Formula & Space group & Case & Theory & Film thickness t between the outermost non-hydrogen atom centers [Å] & Closest contact distance among atoms other than hydrogen [Å] \\
\hline
tetragonal SnGe$_2$ & I4$_1$/amd & (101)-oriented surface, d$_{slab}$ = 8.2 Å, hydrogen termination & r²SCAN & 7.120 & 2.439 \\
tetragonal ordered Si$_{0.5}$Ge$_{0.5}$ & P4$_1$22 & (001)-oriented surface, d$_{slab}$ = 12.5 Å, hydrogen termination & PBEsol & 11.09 & 2.330 \\
monoclinic Ge$_2$Si & P2/m & (100)-oriented surface, d$_{slab}$ = 10.3 Å, hydrogen termination & HSE06 & 9.084 & 2.346 \\
monoclinic ordered Sn$_{0.25}$Ge$_{0.75}$ & C2 & (100)-oriented surface, d$_{slab}$ = 16.7 Å, hydrogen termination & r²SCAN & 14.74 & 2.437 \\
SnGeSi & Imma & (010) surface, 4.2 Å film, hydrogen-capped & r²SCAN & 2.236 & 2.433 \\
orthorhombic ordered Si$_{0.5}$Sn$_{0.5}$ & Pnnm & (110)-oriented surface, d$_{slab}$ = 9.8 Å, hydrogen termination & HSE06 & 9.801 & 2.336 \\